Calculated properties

As vacancy near the heterointerface of In0.5Ga0.5P grown pseudomorphically on GaAs(001), d = 7.7 Å from interface 1 into GaAs, NN: 4 Ga / TASK (remark: one site in one model; a metastable level in HSE06; the same calculation in HSE06 missed its lab check) / transition level above valence band of GaAs (+1/0) 0.66 eV / transition level above valence band of GaAs (0/-1) 0.57 eV